According to ωB97M-V//ωB97X-D3(BJ), electron-impact dissociative attachment of CoCl2(NH3) gas forming CoCl(NH3) and Cl⁻ (remark: not checked against measurements) has an E_th (thermochemical, 0 K) of 0.03 eV.
According to ωB97M-V//ωB97X-D3(BJ), the gas-phase ion-pair formation e⁻ + TiCl3(OMe) → TiCl3⁻ + OCH3⁺ (rearranged) + e⁻ (remark: not checked against measurements; unsure, as CCSD(T) disagrees) has an E_th (thermochemical, 0 K) of 8.81 eV.
According to B2GP-PLYP-D3(BJ)//ωB97X-D3(BJ), electron-impact dissociative attachment of SiFClBr gas forming SiClBr and F⁻ (remark: not checked against measurements) has an E_th (thermochemical, 0 K) of 1.29 eV.
At the B2GP-PLYP-D3(BJ)//ωB97X-D3(BJ) level, the gas-phase ion-pair formation e⁻ + SiOI2 → SiOI⁺ + I⁻ + e⁻ (remark: not checked against measurements) shows an E_th (thermochemical, 0 K) of 8.42 eV.
At the B2GP-PLYP-D3(BJ)//ωB97X-D3(BJ) level, the gas-phase dissociative electron attachment e⁻ + MoO2ClBr → MoO2Cl + Br⁻ (remark: not checked against measurements) shows an E_th (thermochemical, 0 K) of 0.57 eV.
According to ωB97M-V//ωB97X-D3(BJ), the gas-phase dissociative electron attachment e⁻ + Sn(OH)(acac) → Sn(acac) + OH⁻ (acac: acetylacetonato) (remark: not checked against measurements) has an E_th (thermochemical, 0 K) of 2.38 eV.
At the ωB97M-V//ωB97X-D3(BJ) level, P–I bond cleavage on electron attachment to gas-phase PI giving I⁻ and neutral P (remark: not checked against measurements) shows an E_th (thermochemical, 0 K) of -0.80 eV.
According to ωB97M-V//ωB97X-D3(BJ), the gas-phase dissociative ionization e⁻ + GaBr3(NCMe) → GaBr3 + MeCN⁺ + 2 e⁻ (NCMe: acetonitrile) (remark: not checked against measurements) has an E_th (thermochemical, 0 K) of 12.69 eV.
According to r2SCAN-D4//ωB97X-D3(BJ), the electron-induced dipolar dissociation of gaseous CrOCl into O⁻ and CrCl⁺ (remark: not checked against measurements) has an E_th (thermochemical, 0 K) of 12.20 eV.
According to ωB97M-V//ωB97X-D3(BJ), the production of OH⁻ plus Ga(OH)2 by dissociative attachment of a free electron to vapor-phase Ga(OH)3 (remark: not checked against measurements) has an E_th (thermochemical, 0 K) of 2.59 eV.
At the B2GP-PLYP-D3(BJ)//ωB97X-D3(BJ) level, the gas-phase dissociative electron attachment e⁻ + AuCl2 → AuCl⁻ + Cl (remark: not checked against measurements) shows an E_th (thermochemical, 0 K) of 0.32 eV.
At the B2GP-PLYP-D3(BJ)//ωB97X-D3(BJ) level, the reaction WCl(NH2)(g) + e⁻ → WCl⁺(g) + NH2(g) + 2e⁻ (remark: not checked against measurements; a ground state's spin is unsure) shows an E_th (thermochemical, 0 K) of 12.10 eV.
At the r2SCAN-D4//ωB97X-D3(BJ) level, the reaction ZrO(OH)2(g) + e⁻ → ZrO(OH)⁺(g) + OH(g) + 2e⁻ (remark: not checked against measurements) shows an E_th (thermochemical, 0 K) of 11.79 eV.
According to CCSD(T)//ωB97X-D3(BJ), dissociative electron capture by gaseous SiS2 to give SiS⁻ and atomic sulfur (remark: not checked against measurements) has an E_th (thermochemical, 0 K) of 2.83 eV.
At the PBE0-D3(BJ)//ωB97X-D3(BJ) level, the gas-phase dissociative electron attachment e⁻ + MoO(OMe) → MoO⁻ + OCH3 (remark: not checked against measurements; a ground state's spin is unsure) shows an E_th (thermochemical, 0 K) of 3.41 eV.
At the PBE0-D3(BJ)//ωB97X-D3(BJ) level, the gas-phase ion-pair formation e⁻ + RuH2F → RuH2⁺ (rearranged) + F⁻ + e⁻ (remark: not checked against measurements; a species has a lower, rearranged form) shows an E_th (thermochemical, 0 K) of 8.29 eV.